Simulation summary

Q: What does r2SCAN meta-GGA give for W on Ga's site with added F near the interface of amorphous Al2O3 on amorphous InGaZnO4 (0.5 Å into the amorphous InGaZnO4 from interface 1) (remark: one site in one model; includes a wider rearrangement of the stack; not checked against measurements)?
A: The Eb(F) referenced to F interstitial 6.3 Å inside a-InGaZnO4, bound > 0, EF = EV of a-InGaZnO4 is 0.46 eV.